Simulation summary

(11-20) As2CaCu2 surface (space group P-3m1), 8.0 Å film / GGA-PBEsol / surface energy γ 0.82 J/m²
ScSnZn (space group Pnma) / DFT-LDA / electronic DOS in a window of about ±0.4 eV centered on the Fermi energy 0.544 states/eV per atom
Cd3S4Se2Zn3 (space group P1), neutral Cd vacancy (next to 2 S and 2 Se), 36-atom cell / r²SCAN (remark: doubtful: the moment doesn't fit the electron count, so bands are partly filled on this k-mesh) / total spin moment per cell 1.889 Bohr magnetons / largest local spin magnetic moment μ_spin 0.368 Bohr magnetons
(100) GaIn4P5 surface (space group I-4m2), 8.2 Å film / r²SCAN+D3(BJ) / surface energy γ 0.87 J/m²
(101) Ag3Cu7 surface (space group P4/mmm), 8.4 Å film / HSE / electronic DOS in a window of about ±0.2 eV centered on the Fermi energy 0.257 states/eV per atom
N3YZr2 (space group I4/mmm), C replacing N (next to 1 Y and 5 Zr), 1 in 15 / GGA-PBEsol / electronic DOS in a window of about ±0.4 eV centered on the Fermi energy 0.245 states/eV per atom
CuTaTi (space group P4/nmm), neutral C at an interstitial site, 24-atom cell / BLYP / electronic DOS in a window of about ±0.4 eV centered on the Fermi energy 0.849 states/eV per atom
(11-20) CdHgS2 surface (space group P3m1), 10.4 Å film / GGA-PBEsol / surface energy γ 0.30 J/m²
(001) AgAu8In2 surface (space group Immm), 11.8 Å film / HSE / calculated band gap 0.00 eV
Ba2LaORuS5 (space group I4mm) / HSE (remark: not the ground state; doubtful: it includes the strain energy of another functional's geometry) / ΔE_f -1.61 eV atom⁻¹
Cd2Mg3O7Zn2 (space group Cm), neutral Mg vacancy (site 1 of 3), 42-atom cell / HSE / calculated largest spacing between adjacent energy levels near the Fermi level 1.621 eV / calculated energy separation between the highest filled and lowest empty states 0.147 eV / total spin moment per cell 2 Bohr magnetons / largest local spin magnetic moment μ_spin 0.633 Bohr magnetons
TiWN2 (space group P3m1) / r²SCAN / cell parameter a 3.071 Å / lattice constant c 11.64 Å / crystallographic density D_x 9.072 g cm⁻³ / average nearest-neighbour interatomic distance 1.945 Å / shortest interatomic distance d_min 1.928 Å
(110) Br6Cs2Ge surface (space group Fm-3m), 15.1 Å film / HSE / EA 4.92 eV
iridium monoboride (IrB) (space group Pnma), (010) face, 7.7 Å film / GGA-PBEsol / average nearest-neighbour interatomic distance 2.063 Å / distance between the top and bottom atomic planes of the slab 5.650 Å / shortest interatomic distance d_min 2.037 Å
Fe7Pt (space group Im-3m), neutral N at an interstitial site, 32-atom cell / r²SCAN / electronic DOS in a window of about ±0.4 eV centered on the Fermi energy 0.510 states/eV per atom / near-E_F spin polarization -37.84 % / total spin moment per cell 79.83 Bohr magnetons / largest local spin magnetic moment μ_spin 2.976 Bohr magnetons
Ca2LiNaSn2Tl2 (space group P-4m2) / HSE / calculated band gap 0.31 eV
YCuOSe (space group P4/nmm), (100) surface, 3.8 Å film / HSE / calculated min. direct gap 1.988 eV [lab value: bulk YCuOSe (P4/nmm): optical gap 2.58 eV (polycrystal, bulk)]
half-Heusler TiPtGe (space group F-43m), Mo substituting for Ti, 1 in 8 / PBEsol+DMFT / largest long-lived d-shell local moment in the paramagnetic state 1.105 Bohr magnetons / maximum instantaneous local moment of a d shell 2.043 Bohr magnetons
As3Ga5InP3 (space group Pmm2), Sn replacing As (site 1 of 2), 1 in 6 / BEEF-vdW / substitutional energy 1.53 eV
InSiTe3 (space group P-31m) / r²SCAN+rVV10 / single-crystal elastic constant C44 8.27 GPa / Poisson's ratio (Hill) 0.255
RbZnInAs2 (space group C2/m), (100) surface, 6.7 Å film / HSE / surface energy γ 0.34 J/m²
HfNbS8Sn2 (space group P3m1) / r²SCAN+D3(BJ) / cell parameter a 3.585 Å / lattice constant c 23.83 Å
BiCaPd3 (space group Imma), neutral Pd-on-Bi antisite defect, 30-atom cell / OFR2 / electronic DOS in a window of about ±0.4 eV centered on the Fermi energy 0.524 states/eV per atom
BaAu2SnSe2S2 (space group C2) / r²SCAN / cell volume per atom 28.4 Å³ per atom